Computed values

Q: What does CCSD(T)//ωB97X-D3(BJ) give for the gas-phase dissociative electron attachment e⁻ + RuH(PF3) → RuH + PF3⁻ (remark: not checked against measurements)?
A: The reaction threshold energy from thermochemistry at 0 K is 2.57 eV.

Task: estimate the HSE06-D3(BJ)//r2SCAN+rVV10 result for the reaction O-H* + Ru(EtCp)2 → O-Ru(EtCp)* + EtCpH (Ru(EtCp)2 = bis(ethylcyclopentadienyl)ruthenium) at a full inhibitor layer of (dimethylamino)trimethylsilane (bound by SiMe3(NMe2) + H* → SiC3H9* + C2H7N; 3.9 per nm²), less one molecule per cell, on amorphous Ta2O5 with 4.7 OH/nm² (1.27 nm² supercell) (remark: not checked against measurements; one patch of a glass that a learned potential made; the slab has a lower form).
Answer: transition-state level, with the zero of energy at the separated reactants 2.04 eV, E_TS(inhibited) − E_TS(uninhibited), each at its best site 1.95 eV, reaction energy from the separated reactants to the adsorbed products 1.38 eV and reaction energy from the separated reactants to the separated products 2.07 eV

Task: estimate the B2GP-PLYP-D3(BJ)//ωB97X-D3(BJ) result for the gas-phase EI fragmentation SiOF + e⁻ → [SiO]⁺ + F + 2e⁻ (remark: not checked against measurements).
Answer: reaction threshold energy from thermochemistry at 0 K 15.20 eV

Task: estimate the DFT (PBEsol) result for Hf0.5Zr0.5O2:Ni (Pca2₁, 6.25% cation-site substitution, 3.12% of O sites vacant for charge balance) (mechanically free, single Hf15Zr15Ni2O62 SQS, monodomain, long axis as 1, polarization as 3, sign of P taken from the fluorite reference) (remark: not checked against measurements).
Answer: e33 -0.85 C/m², e31 -0.82 C/m², e32 -1.15 C/m², e15 -0.06 C/m² and e24 0.70 C/m²